Q: What does r2SCAN meta-GGA give for GaO$_{6}$Rh$_{3}$ (P2/m) (remark: metallic, and in good metals electrons carry most of the heat)?
A: The B/G ratio is 2.74, the speed of sound (longitudinal) is 6.82 km s⁻¹, the v$_{t}$ is 3.38 km s⁻¹, the average speed of sound is 3.79 km s⁻¹, the T$_{D}$ is 511 K and the glass limit of κ$_{lat}$ is 1.5 W/m-K.

Q: What does r2SCAN meta-GGA give for AgAu$_{2}$GaSc$_{4}$ (R-3m)?
A: The electric field gradient V$_{zz}$ at Ag is -1.19 ×10²¹ V/m², the (V$_{xx}$ − V$_{yy}$)/V$_{zz}$ at the Ag site is 0.00 and the electric field gradient V$_{zz}$ at Ga is -0.03 ×10²¹ V/m².

Q: What does r²SCAN+rVV10 shifted to the HSE06 gap give for C$_{6}$H$_{6}$Cl$_{2}$CuN$_{4}$ (P2$_{1}$)?
A: The 589 nm refractive index along an indicatrix axis inclined at 13° to a is 1.73, the refractive index n for 589 nm light polarised at 16° to the c axis is 1.93 and the b-axis refractive index at 589 nm is 2.01.

Task: estimate the r2SCAN meta-GGA result for MgPd4Bi (C2/m).
Answer: 11 component of the elastic stiffness tensor in Voigt notation 171 GPa, 12 component of the elastic stiffness tensor in Voigt notation 122 GPa, 13 component of the elastic stiffness tensor in Voigt notation 102 GPa, 22 component of the elastic stiffness tensor in Voigt notation 150 GPa, 23 component of the elastic stiffness tensor in Voigt notation 117 GPa and 33 component of the elastic stiffness tensor in Voigt notation 137 GPa

Q: What does r²SCAN+U give for Li5Ni3Sn2O10 (P-1)?
A: The n(Ni 3d) per atom summed over filled states is 8.2, the centre of gravity of the occupied Ni 3d states with respect to the top of the valence band is -3.03 eV, the n(Sn 5s) per atom summed over filled states is 0.6, the centre of gravity of the occupied Sn 5s states with respect to the top of the valence band is -6.71 eV, the n(Sn 5p) per atom summed over filled states is 0.9 and the centre of gravity of the occupied Sn 5p states with respect to the top of the valence band is -4.43 eV.

Q: What does r²SCAN+U give for O$_{9}$PuRb$_{2}$Si$_{3}$ (P6$_{3}$/m)?
A: The fully spin-polarised energy range at the top of the valence band is 0.91 eV and the E$_{CBM}$(opposite spin) − E$_{CBM}$ is 0.98 eV.

Task: estimate the r²SCAN+rVV10 shifted to the HSE06 gap result for Cs$_{4}$PoSe (P4/mmm).
Answer: RI at 589 nm (polarization ⊥ c) 2.08 and real part of the refractive index for E ∥ c at 589 nm 2.09

Task: estimate the r2SCAN meta-GGA result for AgLaNi$_{4}$ (P-6m2).
Answer: net spin moment 0.19 μB/atom